| Formula | Functional | Remark | ETS − EIS, with the adsorbed reactant as initial state [eV] |
|---|---|---|---|
| reaction (Cp)* → CHCHCHCHCH* on Si-terminated C49-TiSi2(021) (axes a < c < b) | rev-vdW-DF2 | this method missed its lab check | 0.87 |